{"formula": "clean ruthenium (0001) surface", "case": "reaction [C5H7O2]* + Ru(dmbd)(CO)3 → [C5H7O2]Ru(dmbd)(CO)2* + CO (Ru(dmbd)(CO)3 = tricarbonyl(2,3-dimethylbutadiene)ruthenium) at a full inhibitor layer of acetylacetone (enol) (bound by Hacac → C5H7O2* + ½ H2; 2.5 per nm²), less one molecule per cell,, 1.57 nm² cell", "xc": "r2SCAN+rVV10", "remark": "not checked against measurements; a spectator ligand has slipped on or left its metal; other bonds change too", "final-state energy with products adsorbed, relative to reactants at infinite separation [eV]": -1.75}